DFT results

[r²SCAN+rVV10] BuOH adsorbed on amorphous SiO2 with 4.1 OH per nm², molecular adsorption, coverage 0.69 nm⁻² (remark: this method missed its lab check; one small patch, and a learned potential made the glass; the surface is metastable, as it has a lower form): adsorption energy (negative if bound) = -1.19 eV